Within PBEsol, a (0001) film of Mg2Sc3Pd4 (about 9 Å thick (on the ordered crystal's own axes), with Zr for the outermost Sc) is found to have a work function φ of 2.8 eV. The point defect V_P^0 in tetragonal P2Pd7Sc (I4/mmm, tetragonal) (30-atom cell) was studied in PBEsol, where its electronic density of states near the Fermi level (within about 0.4 eV) equals 0.341 states/eV per atom. Within r²SCAN, the point defect V_N^0 (site 1 of 2) in trigonal CGa4N3Zr8 (P-3m1, trigonal) (48-atom cell) is found to have an average outward displacement of the defect's nearest neighbors of 0.076 angstrom and a maximum displacement of a host atom from its unrelaxed position of 0.088 angstrom. Within BEEF-vdW, Nb substituting for W (site 1 of 2) in W4MoC5 (P-6m2) (1 in 16) (remark: doubtful: it includes the strain energy of another functional's geometry) is found to have a substitution energy E_sub of 0.0 eV. The (11-20) surface plane of rhombohedral AgCu2Ni (R3m, rhombohedral) (6.6 Å film) was studied in r²SCAN, where its E_surf equals 1.4 J m⁻². rhombohedral Br6K2LaRb (R3, rhombohedral) was studied in HSE06, where its calculated largest energy gap near the Fermi level equals 5.887 eV and its calculated energy gap between occupied and unoccupied states equals 5.887 eV. The point defect Lu_Nb in trigonal Ba3Nb2O9Sr (P-3m1, trigonal) (1 in 4) was studied in TASK, where its net magnetic moment of the simulation cell (spin only) equals 2.004 Bohr magnetons and its maximum spin magnetic moment on a single atom equals 0.580 Bohr magnetons. Within LDA, tetragonal Al5CoIr4 (P4/mmm, tetragonal) is found to have an electronic density of states near the Fermi level (within about 0.2 eV) of 0.249 states/eV per atom and a maximum spin magnetic moment on a single atom of 0.000 Bohr magnetons. Within r²SCAN, orthorhombic Ge2Ru4SiTi (Pmmm, orthorhombic) is found to have a calculated energy gap of 0.0 eV. monoclinic Ag4Al3Cu (P2/m, monoclinic) was studied in r²SCAN, where its average volume per atom equals 16 Å^3/atom. The point defect Pd_Ge in orthorhombic CuGeO3 (Pmma, orthorhombic) (25% Pd) was studied in PBEsol+DMFT (remark: not the ground state; doubtful: the run may have ended in a false, metastable or unconverged electronic or spin state), where its largest local d moment surviving at long times in the paramagnet equals 0.940 Bohr magnetons and its maximum equal-time d-shell moment equals 1.147 Bohr magnetons. Within r²SCAN, tetragonal Mo2NdO8Tl (P4/nnc, tetragonal) is found to have a heat of formation of -2.4 eV/atom. Within r²SCAN, the point defect Mg_i^0 in rhombohedral AgMg4SrZn2 (R-3m, rhombohedral) (32-atom cell) (remark: doubtful) is found to have an electronic density of states near the Fermi level (within about 0.4 eV) of 0.399 states/eV per atom. Ta substituting for Te in Fr4TeO5 (I4) (1 in 4) was studied in PBEsol (remark: doubtful: the cell's symmetry or starting geometry may have kept it from a lower structure), where its maximum spin magnetic moment on a single atom equals 0.234 Bohr magnetons. The (001) surface plane of monoclinic S3SnSr2 (C2/c, monoclinic) (4.0 Å film) was studied in r²SCAN+rVV10, where its electron affinity equals 2.9 eV. The point defect Sn_Al (site 4 of 4) in trigonal Al9MoPtW (P312, trigonal) (1 in 27) was studied in HSE06, where its electronic density of states near the Fermi level (within about 0.4 eV) equals 0.319 states/eV per atom. Ag2PbSnCl6 (R3) was studied in DD-r²SCANH, where its calculated largest energy gap near the Fermi level equals 4.908 eV and its calculated energy gap between occupied and unoccupied states equals 4.908 eV. The point defect S_P (4-fold site) in tetragonal CuIr4P3Y2 (P-4m2, tetragonal) (1 in 12) was studied in HSE06 (remark: doubtful: the average over energy may be far from the value at the Fermi level itself, and can even change the other way), where its electronic density of states near the Fermi level (within about 0.4 eV) equals 0.247 states/eV per atom. The (11-20) surface plane of trigonal AuNiPdSn2 (P3m1, trigonal) (6.5 Å film) was studied in PBEsol, where its calculated energy gap equals 0.0 eV. Within MACE-MPA-0 (machine-learned potential), the point defect Ca_Mg^0 in tetragonal CaCu2Mg2 (I4/mmm, tetragonal) (25-atom cell, from the pure elements) is found to have an E_f of 0.4 eV. Within optPBE-vdW, Cu substituting for Ge (site 2 of 2) in Ge3N4 (P31c) (1 in 12) (remark: doubtful: the moment doesn't fit the electron count, so bands are partly filled on this k-mesh) is found to have a calculated largest energy gap near the Fermi level of 1.610 eV and a calculated energy gap between occupied and unoccupied states of 0.000 eV. Within MS1, the (110) surface of TaMnFeSn (F-43m) (12.9 Å film) (remark: doubtful: it includes the strain energy of another functional's geometry) is found to have an E_surf of 2.7 J m⁻². The point defect H_i^0 in monoclinic AsBa2GeN (P21/m, monoclinic) (40-atom cell, from the pure elements) was studied in r²SCAN, where its E_f equals 0.2 eV. As measured, bulk RhTa (phase not stated) has a band gap of 0 eV (a metal, no gap). The (100) surface plane of orthorhombic RhTa (Pmma, orthorhombic) (6.8 Å film) was studied in HSE06, where its calculated energy gap equals 0.0 eV. The (110) surface plane of orthorhombic N2TaW (Cmc21, orthorhombic) (4.1 Å film) was studied in BEEF-vdW (remark: doubtful: it includes the strain energy of another functional's geometry), where its E_surf equals 2.4 J m⁻². The point defect Re_Zn in ilmenite-type GeO3Zn (R-3, rhombohedral) (1 in 8) was studied in r²SCAN (remark: doubtful), where its maximum spin magnetic moment on a single atom equals 0.708 Bohr magnetons. trigonal F6GaLiTl2 (P-3m1, trigonal) was studied in r²SCAN+SOC, where its calculated largest energy gap near the Fermi level equals 5.050 eV and its calculated energy gap between occupied and unoccupied states equals 5.050 eV. The point defect As_Al in hexagonal AlB2 (P6/mmm, hexagonal) (1 in 18) was studied in r²SCAN (remark: doubtful), where its substitution energy E_sub equals 3.6 eV. Within PET-MAD-S 1.6 (machine-learned potential), the (010) surface plane of monoclinic GaLa2Pt (P21/m, monoclinic) (8.6 Å film) is found to have an E_surf of 1.0 J m⁻². Within PBEsol, the point defect Cu_Mn in tetragonal FeMnTa2 (P4/mmm, tetragonal) (1 in 8) is found to have an electronic density of states near the Fermi level (within about 0.4 eV) of 0.706 states/eV per atom, a spin polarisation near the Fermi level of 36.19 %, a net magnetic moment of the simulation cell (spin only) of 5.994 Bohr magnetons and a maximum spin magnetic moment on a single atom of 1.026 Bohr magnetons. A two-dimensional structure of triclinic F4GeMg (P1, triclinic) (2 layers) was studied in LDA, where its effective mass of electrons equals 1.64 m_0. Within r²SCAN, the point defect Fe_Ti^0 (site 1 of 2) in tetragonal AlFe2GaRh2Ti2 (P-4m2, tetragonal) (32-atom cell, from the pure elements) (remark: doubtful) is found to have an E_f of 1.7 eV.